DFT results

| formula | symmetry | system | method | remark | result |
|---|---|---|---|---|---|
| bare W(110) | - | (1-ethyl-1,4-cyclohexadiene)(ethylbenzene)ruthenium adsorbed, 1.13 nm² cell | transition-state theory on r²SCAN+rVV10 | crowded by its periodic images; the adsorbed molecule has a nearly broken bond | Arrhenius activation energy of molecular desorption at 250 °C 5.80 eV; log10(ν<sub>des</sub> / s⁻¹) for desorption of the intact molecule at 250 °C 21.0; base-10 logarithm of the rate constant for desorption of the intact molecule in s⁻¹ at 150 °C -48.1; base-10 logarithm of the rate constant for desorption of the intact molecule in s⁻¹ at 250 °C -34.9; base-10 logarithm of the rate constant for desorption of the intact molecule in s⁻¹ at 350 °C -26.0; base-10 logarithm of the rate constant for desorption of the intact molecule in s⁻¹ at 450 °C -19.5 |
| non-crystalline In<sub>2</sub>O<sub>3</sub> | - | O atom (bonded to 3 In at 2.05 to 2.09 Å) (the lower in coupling of 2 such), defect-free, melt-quenched sample 2 | HSE06 on r²SCAN geometries | such values missed their lab check; a learned potential made the glass | C_Q (e²qQ/h) of ¹⁷O 5.60 MHz |
| the reaction BNB* → BN* + B* on Ir(211) | - | - | r²SCAN+rVV10//rev-vdW-DF2 | the same calculation in rev-vdW-DF2 missed its lab check | intrinsic activation energy of the surface step, from the adsorbed reactant 1.13 eV |
| gas-phase dissociative ionization e⁻ + GaMe(AsH3) → GaMe⁺ + AsH3 + 2 e⁻ | - | - | PBE0-D3(BJ)//ωB97X-D3(BJ) | not checked against measurements | reaction threshold energy from thermochemistry at 0 K 7.85 eV |
| rutile TiO2 with 2 Al for Ti and 1 O vacancy in 8 formula units | - | lowest arrangement found, (100) film at 0% biaxial strain, space group Cm, the ideal rutile cell's axes, single domain at 0 K and fixed strain | r²SCAN+rVV10 with PBEsol's Born charges and ε∞ | this method missed its lab check; undoped rutile TiO2 comes out much too soft | secant permittivity along the film normal between ±1 MV/cm 29.5; out-of-plane polarization change ΔP<sub>⊥</sub> under a field of 1 MV/cm applied in the stiffer sense 2.45 μC/cm²; energy stored per unit volume at a through-thickness field of 1 MV/cm of the stiffer polarity 1.21 J/cm³ |
| Si | - | chlorine interstitial adjacent to a sulfur substitutional, total spin moment of 0 μB in the +1 charge state and 1 μB in the 0 charge state | HISS | it has rearranged away from the named sites; one vibration describes it poorly; other motions may carry the capture; from an extrapolated curve; such barriers missed their lab check, and real ones can be far lower | Marcus hole-capture barrier, q = 0 0.35 eV |
| gaseous Ni(CH2CHCH2)Cp | - | - | ωB97M-V//PBE0-D3(BJ) | - | spin multiplicity of the ground state 1 |
| reaction Ni(iPr-dad)* → Ni(CH3CH(CH2)NCHCHNCH(CH3)CH3)* + H* on Ni-terminated δ-Ni2Si(100) (axes b < a < c) | - | iPr-dad: 1,4-diisopropyl-1,4-diazabutadiene | harmonic transition-state theory on RPBE//rev-vdW-DF2 | - | log10 k<sub>fwd</sub> (s⁻¹) at 200 °C -1.4; log10 k<sub>fwd</sub> (s⁻¹) at 300 °C 1.0; log10 k<sub>fwd</sub> (s⁻¹) at 400 °C 2.7; lg(k<sub>rev</sub>/s⁻¹) at 300 °C, site-normalised, unit coverages 8.7 |
| β-ZrF<sub>4</sub> (100) surface | - | ligand transfer F* + GeCl4 → Cl* + GeFCl3, which hands Cl to a top Zr atom (originally bonded to 6 F), 1.54 nm² surface cell | RPBE//r²SCAN+rVV10 | r2SCAN+rVV10 missed its lab check on barriers | activation energy from the adsorbed state 0.77 eV; transition state energy with respect to the separated reactants 1.42 eV; reverse activation energy from the adsorbed products 0.25 eV; E<sub>a</sub>,overall (largest rise from any state to a later one, incl. desorption) 1.42 eV |
| reactant complex of the gas-phase ligand exchange Ir(MeCp)(cod) + AlH3 → IrH(cod) + AlH2(MeCp) | - | singlet; cod: 1,5-cyclooctadiene | ωB97X-D3(BJ) | - | d(Ir–C) for the bond broken by the reaction 2.22 angstrom; Mayer bond order of the Ir–C bond broken in the reaction 2.02; d(Al–H) for the bond broken by the reaction 1.62 angstrom; Mayer bond order of the Al–H bond broken in the reaction 0.94; Ir-H bond distance (bond that forms during the reaction) 3.41 angstrom; Ir–H Mayer BO (bond made in the reaction) 0.00 |
| low-density a-InGaZnO<sub>4</sub> model with ρ = 5.53 g·cm⁻³ | - | O atom (bonded to 2 In and 1 Zn; 3.31 Å from the defect) at an O vacancy (charge 0; the missing O was bonded to 3 In; nearest metals In at 1.8 Å, In at 2.3 Å, In at 2.3 Å, Ga at 3.6 Å and Zn at 3.6 Å) | r2SCAN meta-GGA | not checked against measurements; a learned potential made the glass; with the core hole its sign may differ | initial-state O 1s core-level shift (CLS) from the mean O binding energy in the defect-free film -0.11 eV; initial-state O 1s core-level binding energy shift relative to the same atom in the defect-free structure 0.12 eV |
| gas-phase dissociative ionization e⁻ + SiCl3(OMe) → SiCl2(OMe)⁺ + Cl + 2 e⁻ | - | - | PBE0-D3(BJ)//ωB97X-D3(BJ) | not checked against measurements | reaction threshold energy from thermochemistry at 0 K 12.05 eV |
| gas-phase dissociative electron attachment e⁻ + FeCpH(CO) → FeH(CO)⁻ + Cp | - | - | ωB97M-V//ωB97X-D3(BJ) | not checked against measurements; spin-contaminated | reaction threshold energy from thermochemistry at 0 K 2.29 eV |
| activated complex in the gas-phase reaction between CH<sub>3</sub>CH<sub>2</sub>SH and cyclic OSiH<sub>2</sub>OSiH<sub>2</sub>OSiH<sub>2</sub> yielding CH<sub>3</sub>CH<sub>2</sub>SSiH<sub>2</sub>OSiH<sub>2</sub>OSiH<sub>2</sub>OH | - | singlet path; second reactant: a molecular model of a siloxane ring of three Si; surface modeled: silica | ωB97X-D3(BJ) | - | breaking hydrogen–sulfur bond distance 1.81 angstrom; H–S Mayer BO (bond being broken) 0.41; breaking silicon–oxygen bond distance 1.83 angstrom; Si–O Mayer BO (bond being broken) 0.69; bond-forming H···O distance 1.08 angstrom; Mayer bond order of the incipient H···O bond 0.58 |
| AlAs | - | substitutional gallium on the aluminum site, uncharged | r²SCAN + T-matrix and Boltzmann transport | this method missed its lab check | critical defect concentration for a 10% drop in κ<sub>L</sub> at 300 K 1.1e+19 cm^-3; critical defect concentration for a 50% drop in κ<sub>L</sub> at 300 K 1.6e+20 cm^-3 |
| β-Si3N4(0001) with 6.0 NH2 and 6.0 NH per nm² | - | band of the N-H stretch of weakly hydrogen-bonded NH bonded to two Si (one mode per cell) at the reacting site after the step N-H* + Si(nPr)Cl3 → N-Si(nPr)Cl2* + HCl, 1.5 nm² cell | r²SCAN+rVV10 | such values missed their lab check in r2SCAN+rVV10; the product may have lower forms | ω<sub>harm</sub> 3461 1/cm; harmonic wavenumber with deuterium substituted for hydrogen 2528 1/cm |
| perovskite SrTiO<sub>3</sub> with 1 Sr replaced by La and 1 O by N in a supercell of 4 formula units | - | stress-free P1 cell, most stable ordering found, pseudocubic frame with a ≤ b ≤ c, single-domain state at 0 K, strain held fixed | DFT (PBEsol) | the same calculation in r2SCAN+rVV10 missed its lab check; the cell is polar, so this may be a frozen ferroelectric's response; omits the quantum motion that keeps real SrTiO3 non-polar | average static dielectric constant 192; total (electronic + ionic) dielectric constant along a 237; total (electronic + ionic) dielectric constant along b 123; static k value in the c direction 215 |
| one Re atom on free-standing graphene with a six-atom hole (one ring) whose 6 rim atoms are replaced by N | - | - | RPBE on r²SCAN+rVV10 geometries | the same calculation in r2SCAN+rVV10 missed its lab check | energy relative to an adatom on the pristine sheet at its deepest site -4.19 eV |
| interstitial B at the Σ3 (111)[1-10] symmetric tilt grain boundary in bcc Mo | - | one B atom per 0.17 nm² of boundary, pulled along its normal at 0 K with the lateral lattice held, 30-site bicrystal 4.5 Å across at its narrowest with boundaries 14 Å apart, strain counted from the clean bicrystal's length, tension positive | RPBE | - | σ<sub>n</sub> at ε = 0% -8.4 GPa; σ<sub>n</sub> at ε = 3% 3.1 GPa; σ<sub>n</sub> at ε = 6% 12.3 GPa; σ<sub>n</sub> at ε = 9% 19.5 GPa; σ<sub>n</sub> at ε = 12% 24.7 GPa; σ<sub>n</sub> at ε = 15% 28.4 GPa |
| gas-phase dissociation AlCl2(NMe2) → AlCl2 + NMe2 | - | - | r²SCAN-D4//ωB97X-D3(BJ) | not checked against measurements | BDE(0 K) 3.68 eV |
| wurtzite AlN with Si on 8.33% of the cation sites and C on 8.33% of the anion sites | - | no applied stress, one SQS realization with cell contents Al<sub>44</sub>Si<sub>4</sub>C<sub>4</sub>N<sub>44</sub> | HSE06 hybrid DFT | the same calculation in r2SCAN+rVV10 missed its lab check | ε∞ (E ⊥ c) 4.31; extraordinary component of the high-frequency dielectric tensor, E ∥ c 4.51 |
| diffusion of the interstitial O in bulk C11b WSi2 | - | - | DFT (PBEsol) | not checked against measurements | E<sub>m</sub> 0.96 eV |
| Ag | Fm-3m | free-standing 0.24 nm thick (111) film, 1 atomic layer | r2SCAN meta-GGA | this method missed its lab check on elements' work functions | work function Φ 4.63 eV |
| C<sub>2</sub>H<sub>4</sub>(a) → 2 CH<sub>2</sub>(a) over the Si/Ti-terminated Ti<sub>5</sub>Si<sub>3</sub>(0001) facet | - | - | harmonic transition-state theory on rev-vdW-DF2 | this method missed its lab check on barriers; the program warned about an electronic state | log10 k<sub>fwd</sub> (s⁻¹) at 200 °C 1.0; log10 k<sub>fwd</sub> (s⁻¹) at 300 °C 3.2; log10 k<sub>fwd</sub> (s⁻¹) at 400 °C 4.7; lg(k<sub>rev</sub>/s⁻¹) at 300 °C, site-normalised, unit coverages -3.7; log₁₀ of the surface reaction probability per collision from the gas phase at 300 °C 0.0 |
| wurtzite GaN | P63mc | N on Ga's site, charge -1, spin 1/2, about Cs symmetry | HSE06 hybrid DFT | - | summed spin population Σρ(Ga) 0.08 electrons; summed spin population Σρ(N) 0.92 electrons |
| amorphous 4:2:3 indium-gallium-zinc oxide | - | In atom (with a share of the trapped electrons; neighbours O at 2.13, 2.13, 2.22 and 2.31 Å; nearest metal Ga at 2.57 Å; 3.84 Å from the defect) at interstitial H (charge -1; as a hydroxyl; nearest metals Zn at 2.4 Å, Zn at 2.6 Å, Ga at 2.7 Å, In at 2.8 Å and In at 2.8 Å) | LAK ΔSCF on r²SCAN geometries | not checked against measurements; a learned potential made the glass; metals trap two of the electrons, and in HSE06 such forms are almost never as stable as charge +1; without the cell's charged background, about 0.2 eV higher per unit of positive charge | In 3d XPS binding energy shift vs. the mean over In atoms in the defect-free film -0.38 eV |
| surface pair a-Si<sub>3</sub>N<sub>4</sub> (NH<sub>2</sub> at 4.3 nm⁻², NH at 4.3 nm⁻²) versus a-SiO<sub>2</sub> (OH at 4.1 nm⁻²) | - | initial uptake of bis(cyclopentadienyl)dihydridomolybdenum with no inhibitor, at 10 Pa precursor | transition-state theory on rev-vdW-DF2//r²SCAN+rVV10 (no better than guessing on published processes) | this method missed its lab check on sticking probabilities; first steps on ideal surfaces, not a film's selectivity; one patch of a glass that a learned potential made; the slab has a lower form; this approach missed its lab check on selectivity; uptake on SiO2 may be too high | base-10 logarithm of the uptake rate on Si<sub>3</sub>N<sub>4</sub> normalized to that on SiO<sub>2</sub> at 350 °C -9.8 |
| amorphous MoO<sub>3</sub> surface bearing 4.1 OH groups per square nanometer, a model of the native oxide on Mo metal | - | bis(tert-butylimido)bis(dimethylamido)molybdenum adsorbed, 1.46 nm² supercell | r²SCAN+rVV10 | an electron probably moves on adsorption; one patch of a glass that a learned potential made; the adsorbed molecule is an ion | adsorption-induced change in cell dipole moment, positive with the positive end outward 1.34 e Å; vibrational zero-point term in the adsorption energy 0.05 eV; harmonic-limit adsorption entropy at 250 °C, 1 bar -227 J/(mol K) |
| the aqueous cleavage of the Si-Ge bond of SiH2F-GeH3 (a cluster model of SiGe) by HF | - | 3 further explicit waters, etchant at 1 mol/L, associative path | PBE0-D3(BJ)/SMD//B3LYP-D4 | this method missed its lab check | free energy of the product complex with respect to the isolated reactants at 25 °C -57.2 kJ mol⁻¹ |
| gas-phase dissociation PbMe⁻ → Pb + CH3⁻ | - | - | ωB97M-V//ωB97X-D3(BJ) | not checked against measurements; an atom's spin-orbit lowering may be too small | E<sub>diss</sub> at 0 K 2.14 eV |
| gaseous AuO | - | name: gold monoxide | ωB97X-D3(BJ) | - | d(Au–O) 1.909 angstrom |
| Si–Y pair (neutral atoms, isolated) | - | lowest state found, referenced to the free atoms | scalar-relativistic ωB97M-V | not checked against measurements | interatomic potential at 0.2 Å 10174.4 eV; interatomic potential at 0.25 Å 6263.1 eV; interatomic potential at 0.3 Å 4078.9 eV; interatomic potential at 0.35 Å 2803.5 eV; interatomic potential at 0.4 Å 2017.9 eV; interatomic potential at 0.45 Å 1492.1 eV |